formula & symmetry & case & theory & remark & result \\
\hline
zirconium disilicide & Cmcm & (021) surface, outer planes as cut: Si/Si/Si/Si at depths of 0.0/0.4/1.3/1.6 Å, axes: 3.7 × 14.8 × 3.7 Å & rev-vdW-DF2 & not checked against measurements; the surface reconstructs far from this termination & surface energy (at mid-range chemical potentials) 2.1 J m⁻²; surface energy (Si-poor limit) 2.1 J m⁻²; surface energy (Si-rich limit) 2.0 J m⁻² \\
a free-standing (001) film of 4 cation layers cut from polar orthorhombic (Pca21) Hf0.5Zr0.5O2 & - & polar axis c, Hf and Zr in alternate planes, with 1 × (OH⁻ added on the positive face and H⁺ added on the negative face) per 26 Å² cell & r2SCAN+rVV10 & not checked against measurements & surface energy (mean of both faces, relative to the crystal and free H2O at 0 K) 1.5 J m⁻²; relative energy (references: bulk monoclinic P21/c and free H$_2$O, 0 K) 640.1 meV per cation; bulk energy of the parent phase with respect to monoclinic P21/c bulk 39.3 meV per cation \\
WSi2 & I4/mmm & (102) surface, outer planes as cut: Si/W/Si/Si at depths of 0.0/0.4/0.8/1.2 Å, axes: 3.2 × 3.2 × 7.9 Å & RPBE//rev-vdW-DF2 & not checked against measurements & surface energy 2.2 J m⁻² \\
a free-standing (111) film of 4 cation layers cut from polar orthorhombic (Pca21) HfO2 & - & polar axis c, with 4 H2O taken up on each face and 1 × (H⁺ taken off on the positive face and H⁺ added on the negative face) per 45 Å² cell & r2SCAN+rVV10 & not checked against measurements & surface energy (mean of both faces, relative to the crystal and free H2O at 0 K) -0.3 J m⁻²; relative energy (references: bulk monoclinic P21/c and free H$_2$O, 0 K) -57.9 meV per cation; bulk energy of the parent phase with respect to monoclinic P21/c bulk 44.8 meV per cation; E$_{ads}$(H$_2$O) per cell vs. the bare slab (negative = favourable) -11.303 eV \\
T-phase (P42/nmc) ZrO$_2$ (101) film with 2 layers of metal ions and vacuum on both sides & - & indexed on a 3.6 × 3.6 × 5.2 Å cell, with 4 H2O taken up on each face per 45 Å² cell & r2SCAN on r2SCAN+rVV10 geometries & the same calculation in r2SCAN+rVV10 missed its lab check & surface energy (mean of both faces, relative to the crystal and free H2O at 0 K) -0.4 J m⁻²; total-energy change on adsorption per H$_2$O added to the pristine slab (negative if stabilizing) -1.088 eV \\
a free-standing (100) film of 6 cation layers cut from β (C2/m) Ga2O3 & - & indexed on a 12.2 × 3.0 × 5.8 Å cell, bare & r2SCAN+rVV10 & not checked against measurements & surface energy (mean of both faces) 0.9 J m⁻²; energy relative to the bulk β (C2/m) phase 163.5 meV per cation; absolute electrostatic potential energy difference between the vacuum regions on either side of the slab 0.00 eV \\
rhodium silicide & Pnma & (101) surface, outer planes as cut: Si/Si/Si/Si at depths of 0.0/0.5/1.6/2.0 Å, axes: 5.6 × 3.1 × 6.4 Å & RPBE//rev-vdW-DF2 & not checked against measurements; the surface reconstructs far from this termination & surface energy (at mid-range chemical potentials) 2.3 J m⁻² \\
dinickel silicide & Pnma & (111) surface, outer planes as cut: Ni2/Si/Si/Ni at depths of 0.0/0.2/0.4/1.0 Å, axes: 5.0 × 3.7 × 7.0 Å & r2SCAN+rVV10//rev-vdW-DF2 & not checked against measurements & surface energy (at mid-range chemical potentials) 2.7 J m⁻² \\